DFT results

ScFe6Ga6 in C2/m, monoclinic, substitutional mercury impurity at the gallium site (HgGa) (site 2 of 3), substituted fraction x = 1/12
functional: DFT (PBEsol)
remark: doubtful: it relaxed to a cell whose proportions differ from the given one's by over 8%
substitution energy E_sub: 1.4 eV